Computed values

* clean Ru(0001) surface, surface Ru atom (bonded to H and 9 Ru; level with the adsorbate-free surface's top heavy atom; one of 4 alike) beside reacted SiH3(NMe2) (split into C2H6NSi (on Ru) and 3 × H (on Ru)), 0.99 nm⁻² coverage: RPBE ΔSCF on r²SCAN+rVV10 geometries (remark: its lab check passed, but had no case like this; other products may be lower) Fermi-referenced Ru 3d5/2 XPS binding energy calibrated to a single measured peak 279.70 eV, Ru 3d5/2 binding energy shift relative to the substrate peak -0.30 eV
* bare RuAl(110), surface Ru atom (bonded to 6 Al and 4 Ru, and to 2 Cl of the adsorbate; 0.2 Å above the adsorbate-free surface's top heavy atom) beside reacted WCl6 (split into Cl4W (on Al and Ru) and 2 × Cl (on Al and Ru)), coverage 1.00 per nm²: RPBE ΔSCF on r²SCAN+rVV10 geometries (remark: its lab check passed, but had no case like this; its calibration, in a metal, may not carry over; other products may be lower) Fermi-referenced Ru 3d5/2 XPS binding energy calibrated to a single measured peak 278.89 eV